| Formula | Space group | Theory | Remark | Mixing energy relative to SnGeSTe and SnGeSeTe in the Pm structure [meV atom⁻¹] |
|---|---|---|---|---|
| ordered Sn₀.₅Ge₀.₅Se₀.₁₂₅S₀.₃₇₅Te₀.₅ | Cm, monoclinic | HSE06 | doubtful: it includes the strain energy of another functional's geometry | 2.681 |